crystal  symmetry  case  method  remark  result
Mn4Fe8NiPd  C2  -  DFT (r2SCAN)  doubtful: it includes the strain energy of another functional's geometry  ΔH_f 0.31 eV per atom
TiMoPdSi3  Amm2  -  OFR2  -  density of states N(E) averaged over approximately E_F ± 0.2 eV 0.616 states/eV per atom
Pd2AuTe6  P-31c  -  OFR2  -  computed band gap 0.00 eV
FePd8  I4/mmm  spins ferromagnetic  MS1  -  magnetization M 0.71 μ_B/atom
cubic Cs2AgBiBr6  -  ε_biax = +3% in the (111) plane  CHGNet 0.3.0 (machine-learned potential)  -  average volume per atom 38.5 Å³/atom
Cd4SeSPo2  Ama2  -  hybrid DFT (HSE06)  -  crystal density 6.268 g/cm^3; mean nearest-neighbour distance 2.661 Å; unit cell dimension a 9.034 Å; b lattice parameter 9.048 Å; unit-cell edge length c 12.69 Å
RbLiSe  P4/nmm  -2.4% strain applied along the [100] axis  PET-OMat-S+D3(BJ) (machine-learned potential)  -  average volume per atom 25.1 Å³/atom
BaPbPCl  R3m  -  PET-MAD-S 1.6 (machine-learned potential)  -  ΔH_f -1.43 eV per atom
InGaSSe  Pmn2_1  +2% equibiaxial strain in (001), other strain components zero  DFT (PBEsol)  doubtful: it relaxed to a cell whose proportions differ from the given one's by over 8%  m_h* (harmonic average over directions) 0.533 mₑ; energy relative to the unstrained structure 3.448 meV atom⁻¹; average in-plane normal stress (+ tensile, − compressive) 1.377 GPa
Y3RuSn3Ge2  P-62m  +1.5% strain applied along the [1-100] axis  PET-OMat-S (machine-learned potential)  -  average volume per atom 22.7 Å³/atom
Cs2AuRhCl6  Fm-3m  -  hybrid DFT (HSE06)  -  computed minimum direct band gap 1.679 eV
VNi2Al  Fm-3m  -  MS2  -  average volume per atom 11.9 Å³/atom
Zn2N  P4_2/mnm  -  RPA@r2SCAN  -  ΔH_f 0.32 eV per atom
RbKNaSb  P6_3mc  -  PET-MAD-S 1.6+D3(BJ) (machine-learned potential)  -  average volume per atom 38.6 Å³/atom
Rb2PbBr2I2  I4/mmm  -  LAK  -  ΔH_f -1.61 eV per atom
CaGaPb  P6_3/mmc  -  rMS-RPBEl  -  density of states N(E) averaged over approximately E_F ± 0.4 eV 0.201 states/eV per atom